Calculated properties

At the rev-vdW-DF2 level, N<sub>2</sub> at Al-terminated ZrAl<sub>3</sub>(110) (D0₂₃ phase) shows a ΔE<sub>ZPE</sub> upon adsorption of 0.04 eV, a q<sub>Bader</sub>(ads) of -2.75 e, a ΔWF on adsorption, 1.47 nm² per adsorbate of 0.11 eV and a harmonic ν<sub>max</sub> of the adsorbate of 754 1/cm.

At the HSE06 level, Cr at the Ti position in antiferrodistortive TiSrO<sub>3</sub> (charge 0, spin 1, about C1 symmetry, nucleus: O with 1 Cr at 1.80 Å, 1 Ti at 2.14 Å and 4 Sr at 2.71 to 2.80 Å, 1.8 Å from the atom with the most spin) (remark: some of the distortion may be the host's own) shows an isotropic ¹⁷O HFCC of 2.88 MHz, a ¹⁷O anisotropic hfi parameter (A∥ − a)/2 of -7.11 MHz, a ¹⁷O C<sub>Q</sub> of 3.41 MHz, an asymmetry parameter η of 0.74, an atomic spin population (Voronoi partitioning) of -0.015 electrons and a spin-up minus spin-down s occupation in the atom's PAW sphere of -0.001 electrons.

At the HSE06 on r2SCAN geometries level, a Zn atom (bonded to 4 O; 3.67 Å from the defect) at an O vacancy (charge 0; the missing O was bonded to 4 Zn; nearest metals Zn at 1.4 Å, Zn at 1.4 Å, Zn at 1.7 Å, Zn at 3.1 Å and Zn at 3.4 Å) in a-GaZnO (Ga:Zn = 1:2) (remark: such values missed their lab check; a learned potential made the glass) shows a nuclear quadrupole coupling constant C_Q of ⁶⁷Zn of 18.5 MHz.

According to r2SCAN molecular dynamics, the recoil ejection of HfF from the surface of fluorinated m-HfO<sub>2</sub> (001) slab, 7.6 bridging F/nm², then 0.9/nm² O each exchanged for 2 F (outward-normal kick to the whole HfF group incl. shared ligands, 5 Hf-O, 1 Hf-F and 1 F-Hf bonds to the surface, Hf 2.23 Å below the highest atom, 1.06 nm² cell, 0 K, one trajectory, 27.05 eV recoil, departing fragment = kicked atoms plus ligands that stayed on them, minus any that broke away) has a normal kinetic energy of the departing fragment at 10.11 fs of 24.66 eV, a normal kinetic energy of the departing fragment at 21.42 fs of 20.67 eV, a normal kinetic energy of the departing fragment at 33.62 fs of 17.93 eV, a normal kinetic energy of the departing fragment at 45.36 fs of 15.96 eV, a normal kinetic energy of the departing fragment at 58.73 fs of 13.82 eV and a normal kinetic energy of the departing fragment at 72.89 fs of 11.58 eV.

According to r2SCAN with semicore states, a Zn atom (bonded to 4 O at 1.94 to 2.00 Å) (the 2nd highest in coupling of 3 such) in a-GaZnO (Ga:Zn = 1:5) (sample 7, generated by quenching, no defect introduced) (remark: such values missed their lab check; a learned potential made the glass) has a nuclear quadrupole coupling constant C_Q of ⁶⁷Zn of 9.2 MHz.

At the LAK on r2SCAN geometries level, an O atom (bonded to 1 Ga and 2 Zn; 3.83 Å from the defect) at interstitial H (charge -1; as a hydroxyl; nearest metals Ga at 2.4 Å, Zn at 2.7 Å, Ga at 2.7 Å, Ga at 3.0 Å and Zn at 3.1 Å) in a-GaZnO (Ga:Zn = 2:1) (remark: such values missed their lab check; a learned potential made the glass; metals trap two of the electrons; the sign means little, as η is near 1) shows a ¹⁷O NMR quadrupolar coupling parameter C_Q of -4.49 MHz.

At the ωB97M-V/C-PCM//B3LYP-D4 level, the aqueous cleavage of the Si-O bond of Si(OH)3-OAl(OH)3⁻ (a cluster model of a silicate of Al) by F⁻ (associative alternative to the lowest reaction path identified, at 1 M etchant with 3 more explicit waters) (remark: this method missed its lab check; continuum solvation is poor at so high a charge; the metal has fewer neighbors than in many solids, so may react far more easily than its film; the metal may hold too few waters; forms with a further bridge, which can be much lower, were left out) shows a Gibbs energy of activation at 25 °C taken as the largest increase from the reactants or any preceding minimum of 90.3 kJ/mol.

At the PBEsol level, a kink in the step along [001] on the (110) surface of W (Im-3m) (unreconstructed, from the vicinal (14 7 -1) surface with kinks 11.0 Å apart and terraces 6.7 Å wide, for the W atom with 9 neighbours within 3.28 Å) shows a displacement u<sub>⊥</sub> from the bulk lattice site (normal to the vicinal plane, positive outwards) of -0.12 Å, an average change from bulk in the lengths of bonds to neighboring atoms of -2.1 % and a mean energy of the filled d states (E<sub>F</sub> set to zero) of -2.35 eV.

According to r2SCAN, an O atom (bonded to 4 Zn; 3.20 Å from the defect) at an O vacancy (charge +2; the missing O was bonded to 2 In and 2 Zn; nearest metals Zn at 2.0 Å, In at 2.4 Å, Zn at 2.6 Å, In at 2.9 Å and Zn at 3.3 Å) in a-InZnO (In:Zn = 1:5) (remark: such values missed their lab check; a learned potential made the glass) has a ¹⁷O NMR quadrupolar coupling parameter C_Q of -1.45 MHz and an electric field gradient asymmetry parameter of 0.86.

At the r2SCAN+rVV10 level, the Pt(111)/w-Al<sub>0.67</sub>Sc<sub>0.33</sub>N(0001)/Pt(111) capacitor in short circuit (8 cation planes thick, ordered alloy with zigzag chains of the rarer cation, fcc Pt strained to fit the film, single domain, with In in place of all the outermost cations at its top interface, polarized away from the top interface) (remark: not checked against measurements; an interface reacted) shows a ratio of the out-of-plane polarization in the middle of the film to that of the bulk of 97 %.

According to DD-r2SCAN, P on Si's site next to interstitial O in alpha-quartz SiO2 (P3221) (net spin 1 μB at charge 0 and 0 μB at charge -1, in a metastable form at charge -1) (remark: such barriers missed their lab check, and real ones can be far lower) has a classical electron capture barrier at charge 0 from the configuration coordinate diagram of 1.48 eV, a Marcus barrier for conduction-band electron capture by the 0 charge state of 1.50 eV and a hole capture barrier from Marcus theory (initial charge state -1) of 2.13 eV.

According to r2SCAN+rVV10//rev-vdW-DF2, SiH<sub>2</sub>Cl<sub>2</sub>(ads) → SiH<sub>2</sub>Cl(ads) + Cl(ads) on Si-terminated TaSi<sub>2</sub>(10-12), N(CH<sub>3</sub>)<sub>2</sub>-precovered at 3.9 nm⁻² (in-plane cell area 1.53 nm²) (remark: the same calculation in rev-vdW-DF2 missed its lab check on clean surfaces' barriers; the layer rearranges into a higher form than its reference, and a lower one may exist; further bonds break past the saddle) has a transition-state energy relative to the separately adsorbed products of 1.46 eV and a transition-state energy relative to the gas-phase reactant of 0.57 eV.